Simulation summary

Crystal & System & Theory & Remark & ¹⁷O quadrupolar coupling constant C_Q [MHz] \\
\hline
a-InGaZnO$_{4}$ & O atom (bonded to 2 Ga and 1 Zn; to 1 In and 2 Ga without the defect; 2.56 Å from the defect) at an O vacancy holding two H (charge 0; as two H on metals; the missing O was bonded to 2 In and 1 Ga; nearest metals In at 2.0 Å, Ga at 2.0 Å, In at 2.9 Å, Ga at 3.6 Å and Ga at 3.9 Å) & LAK on r2SCAN geometries & such values missed their lab check; a learned potential made the glass; includes a lasting rearrangement of the glass & 5.21 \\